Simulation summary

ZnO (P63mc) with Sb on 6.25% of the Zn sites (2.6×10²¹ cm⁻³), periodic array of neutral dopants, at the undoped r2SCAN lattice, site symmetry 1, no spin-orbit coupling by TASK on r2SCAN geometries (remark: not checked against measurements; another form is close in energy, and other methods may prefer it; its carriers are neither clearly free nor bound) -> conduction-band velocity normalised to the undoped value, after correction for supercell folding, at the energy to which one electron per dopant would fill the band 0.72, spectral weight retained by the unfolded CB at the energy that one electron per dopant would fill it to 57 %, site-projected CB weight on Sb (at the filling level for 1 electron/dopant) 16 %, replaced-atom character of the undoped conduction band at the energy corresponding to a filling of one electron per dopant 2.7 %
bond cleavage in isolated RhCl(PF₃)₂⁻ giving RhCl(PF₃) + PF₃⁻ by ωB97M-V//ωB97X-D3(BJ) (remark: not checked against measurements; a ground state's spin is unsure) -> ΔE_diss(0 K) 4.80 eV